At the rSCAN level, WMoRh2 (P4/mmm, tetragonal) shows a theoretical energy gap of 0.00 eV.
At the r²SCAN+rVV10 level, YRh (P63/mmc, hexagonal) shows a theoretical energy gap of 0.00 eV.
According to PBEsol, Rb2Al2BiAsH2 (Pc, monoclinic) (2/2 SL) has a theoretical energy gap of 1.32 eV.
According to PBEsol+DMFT, MnAlB (C2/m) has a theoretical energy gap of 0.00 eV.
According to HSE06, Y2NiRh (Pmmn, orthorhombic) (2/2 SL) has a theoretical energy gap of 0.00 eV.
At the SOGGA level, CoNiSi2 (P21/m) (1 + 1 superlattice) shows a theoretical energy gap of 0.00 eV.
At the PBEsol+DMFT level, MnCu2Ag2ZnAl2 (P4mm, tetragonal) (1/1 SL) shows a theoretical energy gap of 0.00 eV.
According to HSE06, Sr4BiSbBr2 (P2/m, monoclinic) (1/1 SL) has a theoretical energy gap of 1.38 eV.